Simulation summary

W substituting for Ir at the Σ5 (310)[001] symmetric tilt grain boundary in CsCl-type IrAl (one solute atom per 0.85 nm²) was studied in DFT (PBEsol) (remark: not checked against measurements), where its segregation energy from a substitutional site in bulk IrAl (negative if bound) (most stable site) equals -0.47 eV.